formula  symmetry  functional  remark  result
TiNb2Cr  No. 123  DFT (r2SCAN)  -  DOS near EF (about ±0.2 eV) 1.379 states/eV per atom; mean Fermi speed 3.531 10⁵ m/s
ordered BaZn2Al0.5Ga0.5Sn  No. 38  AM05  doubtful  DOS near EF (about ±0.2 eV) 0.381 states/eV per atom